r²SCAN run on MnS2Se2V2 in C2/m, magnetic ordering: UUD (remark: doubtful) finished: energy relative to the solution from a ferromagnetic initial guess = -51.15 meV per Mn atom
r²SCAN run on MnSe4TiV in Cm, moments alternating up-down-up-down (remark: doubtful: the cells may be in different spin or electronic states, so their differences needn't come from the stated change) finished: energy relative to the solution from a ferromagnetic initial guess = -853.6 meV per Mn atom
HSE run on MnCo2B4 in Immm, spins up-down-up-down (remark: doubtful: it includes the strain energy of another functional's geometry) finished: energy relative to the solution from a ferromagnetic initial guess = 44.11 meV per Mn atom
r²SCAN run on AsMnOSc in P4/nmm, moments alternating up-down-up-down (remark: doubtful: it includes the strain energy of another functional's geometry) finished: energy relative to the solution from a ferromagnetic initial guess = -410.1 meV per Mn atom
WC run on Al2GaMn in P6_3/mmc, ↑↑↓↓ spin order (remark: doubtful: it includes the strain energy of another functional's geometry) finished: energy relative to the solution from a ferromagnetic initial guess = 7.517 meV per Mn atom
DFT-LDA run on MnPd5As in P4/mmm, spins 120° spiral (remark: doubtful) finished: energy relative to the solution from a ferromagnetic initial guess = 91.22 meV per Mn atom
DFT-LDA run on C2MnY in Cmcm, moments alternating up-down-up-down (remark: doubtful: it includes the strain energy of another functional's geometry) finished: energy relative to the solution from a ferromagnetic initial guess = -9.890 meV per Mn atom
r²SCAN run on Ir3Mn4PtSn4 in P-43m, ↑↑↓↓ spin order (remark: doubtful) finished: energy relative to the solution from a ferromagnetic initial guess = -77.40 meV per Mn atom
BLYP run on AlMnRuTi in F-43m, tetrahedral magnetic structure (remark: doubtful: it includes the strain energy of another functional's geometry) finished: energy relative to the solution from a ferromagnetic initial guess = 79.03 meV per Mn atom
DFT-LDA run on Cu2MnSn in Fm-3m, spins tetrahedral (remark: doubtful) finished: energy relative to the solution from a ferromagnetic initial guess = 37.27 meV per Mn atom
r²SCAN run on BiMnPd5 in P4/mmm, magnetic ordering: UUD (remark: doubtful) finished: energy relative to the solution from a ferromagnetic initial guess = 32.09 meV per Mn atom
DFT-LDA run on MnPPd in Pmmn, ↑↑↓↓ spin order (remark: doubtful: it includes the strain energy of another functional's geometry) finished: energy relative to the solution from a ferromagnetic initial guess = 108.1 meV per Mn atom
DFT-LDA run on GeLaMn in Pmmn, ↑↑↓↓ spin order (remark: doubtful: it includes the strain energy of another functional's geometry) finished: energy relative to the solution from a ferromagnetic initial guess = -6.958 meV per Mn atom
GGA-PBEsol run on Ba2MnO6Pb in P-3m1, magnetic ordering: UUD (remark: doubtful) finished: energy relative to the solution from a ferromagnetic initial guess = -33.11 meV per Mn atom
r²SCAN run on manganese aluminum in Pm-3m, tetrahedral magnetic structure (remark: doubtful) finished: energy relative to the solution from a ferromagnetic initial guess = -0.618 meV per Mn atom
rVV10 run on MnSe4Sn in P2/m, ↑↑↓↓ spin order (remark: doubtful) finished: energy relative to the solution from a ferromagnetic initial guess = 5.118 meV per Mn atom
HSE run on manganese monoselenide in P6_3/mmc, moments alternating up-down-up-down (remark: doubtful: the result may owe much to the strain of another method's geometry) finished: energy relative to the solution from a ferromagnetic initial guess = -285.2 meV per Mn atom
WC run on Ge2LaMnPd in I-4m2, magnetic ordering: UUD (remark: doubtful) finished: energy relative to the solution from a ferromagnetic initial guess = 19.95 meV per Mn atom
r²SCAN run on As2MnMo in Pmn2_1, moments alternating up-down-up-down (remark: doubtful) finished: energy relative to the solution from a ferromagnetic initial guess = 220.6 meV per Mn atom
WC run on Cu2MnS4Sb in Fmm2, magnetic ordering: UUD (remark: doubtful) finished: energy relative to the solution from a ferromagnetic initial guess = 45.90 meV per Mn atom
DFT-LDA run on B20-type manganese monogermanide, ↑↑↓↓ spin order (remark: doubtful: it includes the strain energy of another functional's geometry) finished: energy relative to the solution from a ferromagnetic initial guess = -4.692 meV per Mn atom
BEEF-vdW run on Ge2MnSe4 in C2/m, magnetic ordering: UUD (remark: doubtful) finished: energy relative to the solution from a ferromagnetic initial guess = 3.144 meV per Mn atom
HSE run on RbKMnF6 in F-43m, spins tetrahedral (remark: doubtful: the k-mesh, or the interpolation on it, may be too coarse) finished: energy relative to the solution from a ferromagnetic initial guess = 2.604 meV per Mn atom
AM05 run on Ir8MnRe in P4/m, magnetic ordering: UUD (remark: doubtful) finished: energy relative to the solution from a ferromagnetic initial guess = 16.54 meV per Mn atom